GLLB-SC predicts that ordered Ga0.75Al0.25P0.75As0.25 (space group Cm, monoclinic) has a calculated lowest direct bandgap of 2.439 eV. LAK gives ordered Cd0.5Hg0.5Se (space group R3m, rhombohedral) (biaxially strained by -2% in the (0001) plane) a calculated lowest direct bandgap of 0.291 eV.